formula, system, theory, remark, ²⁷Al isotropic hyperfine coupling constant [MHz], axial hyperfine coupling constant b of ²⁷Al with A∥ = a + 2b [MHz]
corundum (Al₂O₃), "Wᵢ, charge +1, spin 1/2, about Ci symmetry, nucleus: Al with 6 O at 1.83 to 1.98 Å, 3.69 Å from the atom with the most spin, mean of 2 alike", r2SCAN on HSE06 geometries, the isotropic part lacks core polarization, 2.97, 0.54
2H-AlN, "C_{Al}, charge +2, spin 1/2, about Cs symmetry, nucleus: Al with 4 N at 1.88 to 1.90 Å, 3.37 Å from the atom with the most spin", DFT-HSE06, the isotropic part lacks core polarization, 0.83, 0.59